Computed values

According to HSE, TiFeIrGa (space group F-43m) has an electronic permittivity of 24.7, a refractive index of 4.97, a birefringence of 0.000, a reflectance below the gap of 0.442 and an electronic polarisability of 11.3 Å³ per formula unit. At the r²SCAN level, Ba₂PO₃N (space group Pnma, No. 62) shows an electronic permittivity of 3.62, an ionic permittivity of 11.7, a refractive index of 1.90, a birefringence of 0.014, a reflectance below the gap of 0.097 and an electronic polarisability of 12.5 Å³ per formula unit. According to HSE, Be₄Si₂O₇(OH)₂ (space group Cmc2₁, No. 36) has an electronic permittivity of 2.53, a refractive index of 1.59, a birefringence of 0.025, a reflectance below the gap of 0.052 and an electronic polarisability of 12.2 Å³ per formula unit. Measurements on it find a refractive index of 1.602 (bertrandite, at 589 nm) and a size of the birefringence of 0.027 (bertrandite, single crystal). At the HSE level, Ni₂ScAsO₆ (space group R3, No. 146) shows an electronic permittivity of 4.26, a refractive index of 2.06, a birefringence of 0.016, a reflectance below the gap of 0.121 and an electronic polarisability of 12.5 Å³ per formula unit. At the r²SCAN level, Ca3Sn2O7 (space group Cmcm) (remark: has imaginary modes) shows an electronic permittivity of 3.73, a refractive index of 1.93, a birefringence of 0.031, a reflectance below the gap of 0.101, an electronic polarisability of 17.9 Å³ per formula unit and a highest polar longitudinal frequency of 768 cm-1. At the r²SCAN and HSE06 level, CuS₃O₉ (space group Cc, No. 9) shows an electronic permittivity of 2.59, an ionic permittivity of 2.88, a refractive index of 1.61, a birefringence of 0.081, a reflectance below the gap of 0.055 and an electronic polarisability of 14.7 Å³ per formula unit. According to HSE, KNOF₂ (space group Pnma, No. 62) has an electronic permittivity of 2.18, a refractive index of 1.48, a birefringence of 0.106, a reflectance below the gap of 0.037 and an electronic polarisability of 5.28 Å³ per formula unit. At the HSE level, KNaC2 (space group Pnma) shows an electronic permittivity of 2.65, a refractive index of 1.63, a birefringence of 0.145, a reflectance below the gap of 0.057 and an electronic polarisability of 6.48 Å³ per formula unit.